Computed values

Q: What does HSE06 hybrid DFT give for an interstitial H2O (molecular or as 2 OH) in a-In-Ga-Zn-O with In:Ga:Zn = 1:1:4 (at a site beside a void where it rests at charge 0 as two hydroxyls, with O bonded to Zn at 2.06 Å, Zn at 2.07 Å, Zn at 2.14 Å, and O bonded to Ga at 2.02 Å, Zn at 2.03 Å, Zn at 2.24 Å, Fermi level at the conduction band minimum, against water vapour) (remark: a learned potential made the glass; not checked against measurements, and a related check on crystals missed; without dispersion; one site in one model)?
A: The defect formation energy, q = 0 is -0.93 eV.

Task: estimate the r2SCAN+rVV10//rev-vdW-DF2 result for SiHI on the Ru/Si-terminated CsCl-type RuSi(110) surface (remark: the same calculation in rev-vdW-DF2 missed its lab check).
Answer: ΔE_f (vs. SiH4(g), HI(g), H2(g)) -1.87 eV

Q: What does r2SCAN+rVV10//rev-vdW-DF2 give for OH adsorbed on Mo(110) already carrying 15.2 O adatoms per square nanometre (slab cell with a surface area of 1.12 nm²) (remark: the same calculation in rev-vdW-DF2 missed its lab check on clean surfaces; the surface itself rearranges)?
A: The formation energy relative to H2O(g) and H2(g) is -0.19 eV and the adsorption energy relative to that on the clean surface (positive = destabilized) is 1.37 eV.

Q: What does optB88-vdW//rev-vdW-DF2 give for adsorbed CHOH on Al/Rh-terminated RhAl(110) (remark: the same calculation in rev-vdW-DF2 missed its lab check)?
A: The ΔE_f (vs. CH4(g), H2O(g), H2(g)) is 1.63 eV.

Q: What does RPBE//rev-vdW-DF2 give for CHCC adsorbed on Si-terminated TaSi2(10-12) (remark: the same calculation in rev-vdW-DF2 missed its lab check; the surface itself rearranges)?
A: The formation energy relative to CH4(g) and H2(g) is 4.67 eV.

Q: What does HSE06 hybrid DFT give for substitutional N at the O site in amorphous InGaZnO4 quenched at 270 K/ps (O site, d(O–Ga) = 1.83, 1.99 Å and d(O–In) = 2.21, 2.45 Å in the defect-free cell, E_F = E_CBM, chemical potentials from ½N2 and ½O2) (remark: a learned potential made the glass; not checked against measurements, and a related check on crystals missed; a single hole may be bound too weakly; one site in one model; may include the glass's own relaxation)?
A: The defect formation energy, q = 0 is 4.82 eV.

Q: What does r2SCAN meta-GGA give for nitrogen incorporated in place of oxygen in an amorphous oxide of In, Ga and Zn in the atomic ratio 4:1:1 (O site with Ga–O = 1.82 Å and In–O = 2.11, 2.17 Å before defect formation, E_F = E_CBM, chemical potentials from ½N2 and ½O2) (remark: a learned potential made the glass; not checked against measurements, and a related check on crystals missed; one site in one model)?
A: The defect formation energy, q = +1 is 5.44 eV and the defect formation energy, q = -1 is 4.59 eV.

Q: What does optB88-vdW//rev-vdW-DF2 give for adsorbed cyclo-C(CHC)CCCHCH on the (211) surface of rhodium (remark: the same calculation in rev-vdW-DF2 missed its lab check)?
A: The formation energy relative to CH4(g) and H2(g) is 7.50 eV.

Q: What does RPBE//rev-vdW-DF2 give for atomic W adsorbed on W(110) (remark: the same calculation in rev-vdW-DF2 missed its lab check)?
A: The formation energy referenced to solid W is 1.20 eV.

Task: estimate the optB88-vdW//rev-vdW-DF2 result for CH2OH adsorbate on PtSi(011) with Si termination, indexed with axes b < a < c (remark: the same calculation in rev-vdW-DF2 missed its lab check).
Answer: ΔE_f (vs. CH4(g), H2O(g), H2(g)) 0.48 eV

Q: What does rev-vdW-DF2 give for Al(Me-amd)(CH3) adsorbed on Ru(0001) (Me-amd: N,N'-dimethylacetamidinate) (remark: this method missed its lab check)?
A: The formation energy relative to Al(s), CH4(g), NH3(g) and H2(g) is 1.39 eV.

Q: What does RPBE//rev-vdW-DF2 give for adsorbed Al(C2H5) on Al/Ni-terminated NiAl(110) (remark: the same calculation in rev-vdW-DF2 missed its lab check)?
A: The formation energy (reference species: Al(s), CH4(g), H2(g)) is 0.90 eV.

Task: estimate the RPBE//rev-vdW-DF2 result for CCHCHCHCHC adsorbed on Ir(111) (remark: the same calculation in rev-vdW-DF2 missed its lab check).
Answer: formation energy relative to CH4(g) and H2(g) 7.51 eV

Q: What does HSE06 hybrid DFT give for H interstitial near the interfaces of Hf0.5Zr0.5O2 on SiO2 on Si(001) (1.4 Å into the amorphous Hf0.5Zr0.5O2 from interface 3, the second interface of SiO2 with Hf0.5Zr0.5O2, bonded to 1 O at charge +1, bonded to 2 Hf + 1 Zr at charge -1, Fermi level at the VBM of Si, against H2 molecules) (remark: one site in one model; includes a wider rearrangement of the stack; its depth differs with its charge; not checked against measurements)?
A: The formation energy (q = -1) is 0.84 eV.

Q: What does r2SCAN+rVV10//rev-vdW-DF2 give for adsorbed CH3CH2CH2 on Al/Co-terminated CoAl(110) (remark: the same calculation in rev-vdW-DF2 missed its lab check; the slab's lower magnetic state isn't used)?
A: The formation energy relative to CH4(g) and H2(g) is 1.53 eV.

Q: What does r2SCAN+rVV10//rev-vdW-DF2 give for adsorbed Ti(CH2)(CH3) on N/Ti-terminated TiN(100) (remark: the same calculation in rev-vdW-DF2 missed its lab check)?
A: The formation energy (reference species: Ti(s), CH4(g), H2(g)) is 1.67 eV.

Task: estimate the r2SCAN+rVV10//rev-vdW-DF2 result for adsorbed SiN on Al/Ir-terminated IrAl(110) (remark: the same calculation in rev-vdW-DF2 missed its lab check).
Answer: ΔE_f (vs. NH3(g), SiH4(g), H2(g)) -0.06 eV

Q: What does r2SCAN+rVV10//rev-vdW-DF2 give for Ir(cyclo[CCHCHCHCH])(CO)2 adsorbed on Si-terminated IrSi(011) (axes b < a < c) (remark: the same calculation in rev-vdW-DF2 missed its lab check)?
A: The formation energy relative to Ir(s), CH4(g), H2O(g) and H2(g) is 8.82 eV.

Task: estimate the r2SCAN meta-GGA result for an O vacancy near the interface between monoclinic HfO2(001) and amorphous SiO2, HfO2 on top (0.6 Å into the amorphous SiO2 from interface 1, at a site bonded to 1 Hf + 1 Si, Fermi level at the VBM of monoclinic HfO2, against O2 molecules) (remark: one site in one model; not checked against measurements).
Answer: formation energy (q = +2) -1.20 eV, formation energy (q = +1) 2.86 eV, formation energy (q = 0) 5.49 eV, formation energy (q = -1) 10.23 eV and formation energy (q = -2) 15.31 eV

Task: estimate the HISS result for nitrogen incorporated in place of oxygen in an amorphous oxide of In, Ga and Zn in the atomic ratio 1:3:2 (replacing O that had bonds to Ga (1.84 and 2.01 Å) and Zn (1.98 and 2.16 Å), n-type limit (E_F at CBM), ½N2 and ½O2 reservoirs) (remark: a learned potential made the glass; not checked against measurements, and a related check on crystals missed; a single hole may be bound too weakly; one site in one model).
Answer: defect formation energy, q = 0 4.67 eV

Q: What does HSE06 hybrid DFT give for N_O in amorphous Ga-Zn oxide (Ga:Zn = 1:1) (for E_F at the conduction band minimum and ½N2 and ½O2 reservoirs, at the oxygen site formerly bound to gallium at 1.88, 1.88 and 1.97 Å) (remark: a learned potential made the glass; not checked against measurements, and a related check on crystals missed; one site in one model)?
A: The defect formation energy, q = +1 is 6.12 eV and the defect formation energy, q = -1 is 2.99 eV.

Task: estimate the rev-vdW-DF2 result for CHC adsorbed on the Al-terminated RuAl(100) surface (remark: this method missed its lab check).
Answer: formation energy relative to CH4(g) and H2(g) 3.45 eV

Task: estimate the HSE06 hybrid DFT result for near-interface O vacancy in Al2O3/Al0.25Ga0.75N(0001) (1.1 Å into the amorphous Al2O3 from interface 1, the Ga face, (0001), of Al0.25Ga0.75N against Al2O3, at a site bonded to 2 Al + 1 Ga, Fermi level at the VBM of Al0.25Ga0.75N, against O2 molecules) (remark: one site in one model; not checked against measurements).
Answer: formation energy (q = +1) 2.93 eV and formation energy (q = 0) 5.52 eV

Task: estimate the r2SCAN meta-GGA result for an H interstitial near the Al2O3/GaN(0001) interface (3.7 Å into the amorphous Al2O3 from interface 1, the Ga face, (0001), of GaN against Al2O3, bonded to 1 O at charge +1, bonded to 1 Al at charge -1, Fermi level at the VBM of GaN, against H2 molecules) (remark: one site in one model; its depth differs with its charge; not checked against measurements).
Answer: formation energy (q = +1) -1.56 eV

Q: What does RPBE//rev-vdW-DF2 give for Ni(CH3N(CH3)CHCH(CH3)O)/NiSi2(111) (Si-terminated) (remark: the same calculation in rev-vdW-DF2 missed its lab check)?
A: The energy of formation from Ni(s), CH4(g), H2O(g), NH3(g) and H2(g) is 5.24 eV.

Task: estimate the r2SCAN meta-GGA result for nitrogen incorporated in place of oxygen in an amorphous oxide of In, Ga and Zn in the atomic ratio 2:3:1 (on the oxygen site formerly bound to gallium at 1.91 Å, zinc at 1.95 and 1.98 Å and indium at 2.20 Å, Fermi energy at the conduction band edge, with respect to ½N2 and ½O2) (remark: a learned potential made the glass; not checked against measurements, and a related check on crystals missed; one site in one model; includes a lasting rearrangement of the glass).
Answer: defect formation energy, q = +1 5.36 eV

Q: What does r2SCAN+rVV10//rev-vdW-DF2 give for CH3C(C)NH2 adsorbed on Co(0001) (remark: the same calculation in rev-vdW-DF2 missed its lab check)?
A: The ΔE_f (vs. CH4(g), NH3(g), H2(g)) is 3.20 eV.

Task: estimate the optB88-vdW//rev-vdW-DF2 result for Ti(N(CH3)2)3Cp adsorbed on Al-terminated γ-TiAl(110) (remark: the same calculation in rev-vdW-DF2 missed its lab check).
Answer: formation energy referenced to the free CpTi(N(CH3)2)3 molecule -1.19 eV and formation energy relative to Ti(s), CH4(g), NH3(g) and H2(g) 7.86 eV

Q: What does RPBE//rev-vdW-DF2 give for NH adsorbed on Al/Sc-terminated Al3Sc(111) (remark: the same calculation in rev-vdW-DF2 missed its lab check)?
A: The formation energy relative to NH3(g) and H2(g) is -0.71 eV.

Q: What does RPBE//rev-vdW-DF2 give for adsorbed SiCl3 on the Si termination of C49-TiSi2(021) (indexed with a < c < b) (remark: the same calculation in rev-vdW-DF2 missed its lab check)?
A: The ΔE_f (vs. HCl(g), SiH4(g), H2(g)) is -2.14 eV.

Task: estimate the DD-PBE0 result for N on O's site in amorphous In-Ga oxide (In:Ga = 1:5) (at an O site originally bonded to Ga at 1.82 Å, Ga at 1.85 Å, In at 2.13 Å, Fermi level at the conduction band minimum, against ½N2 and ½O2) (remark: a learned potential made the glass; not checked against measurements, and a related check on crystals missed; a single hole may be bound too weakly; one site in one model).
Answer: defect formation energy, q = 0 4.68 eV

Q: What does HISS give for Cl on O's site in amorphous In-Zn oxide (In:Zn = 5:1) (at an O site originally bonded to In at 2.10 Å, In at 2.11 Å, In at 2.15 Å, Fermi level at the conduction band minimum, against ½Cl2 and ½O2) (remark: a learned potential made the glass; not checked against measurements; one site in one model; may include the glass's own relaxation; includes a lasting rearrangement of the glass)?
A: The defect formation energy, q = -1 is 4.18 eV.